Simulation summary

harmonic transition-state theory on optB88-vdW//rev-vdW-DF2 gives *CH3C(C)OH → *CH3C(C)O + *H over Ru(0001) (remark: the same calculation in rev-vdW-DF2 missed its lab check on barriers) a log10 of the forward rate constant in s⁻¹ at 200 °C of 8.7, a log10 of the forward rate constant in s⁻¹ at 300 °C of 9.6, a log10 of the forward rate constant in s⁻¹ at 400 °C of 10.2 and a log10(k_rev/s⁻¹) at 300 °C, per site at unit coverages of 7.3.
harmonic transition-state theory on rev-vdW-DF2 gives the reaction MoH2Cp2* → MoH2(cyclo[CCHCHCHCH])(Cp)* + H* on Mo(110) precovered with 11.4 NH per nm² (lateral cell area: 1.75 nm²) (remark: this method missed its lab check on clean surfaces' barriers; it may split as it lands; the layer rearranges into a higher form than its reference, and a lower one may exist; the barrier may be too low, as DFT didn't follow the whole path; may be too fast, as any rise to the separated fragments isn't counted) a log10 of the forward rate constant in s⁻¹ at 200 °C of -1.7, a log10 of the forward rate constant in s⁻¹ at 300 °C of 0.7 and a log10 of the forward rate constant in s⁻¹ at 400 °C of 2.5.
harmonic transition-state theory on r2SCAN+rVV10//rev-vdW-DF2 predicts that the reaction Rh(CH2CHCH2)3* + H* → Rh(CH2CHCH2)2* + CH3CHCH2* on Rh(111) precovered with 12.7 H per nm² (lateral cell area: 1.57 nm²) (remark: the same calculation in rev-vdW-DF2 missed its lab check on clean surfaces' barriers; the path may rise further; only an estimate, as no saddle converged; the slab's lower magnetic state isn't used; may be too fast, as any rise to the separated fragments isn't counted) has a log10(k_f/s⁻¹) at 200 °C, per site at unit coverages of 6.9, a log10(k_f/s⁻¹) at 300 °C, per site at unit coverages of 7.8 and a log10(k_f/s⁻¹) at 400 °C, per site at unit coverages of 8.5.
harmonic transition-state theory on optB88-vdW//rev-vdW-DF2 gives the reaction Ir(acac)(CO)2* + O* → Ir(CH3C(O)CC(CH3)O)(CO)2* + OH* on Ir(211) (acac: acetylacetonate) (remark: the same calculation in rev-vdW-DF2 missed its lab check on barriers) a log10(k_f/s⁻¹) at 200 °C, per site at unit coverages of -10.1, a log10(k_f/s⁻¹) at 300 °C, per site at unit coverages of -6.1, a log10(k_f/s⁻¹) at 400 °C, per site at unit coverages of -3.3 and a log10(k_rev/s⁻¹) at 300 °C, per site at unit coverages of -7.2.